[HSE] V_O with 2 added F near the a-HfO2/a-In2O3 interface, distance from interface 1 into the amorphous In2O3: 6.5 Å (remark: one site in one model; a lower structure may be missing; its depth differs with its charge; not checked against measurements): binding energy (positive if bound) relative to 2 separate atoms of interstitial F 5.8 Å into the amorphous In2O3 (Fermi level at the VBM of amorphous In2O3) = 3.11 eV, binding energy (positive if bound) relative to 2 separate atoms of interstitial F 5.8 Å into the amorphous In2O3 (Fermi level at mid-gap of amorphous In2O3) = 2.10 eV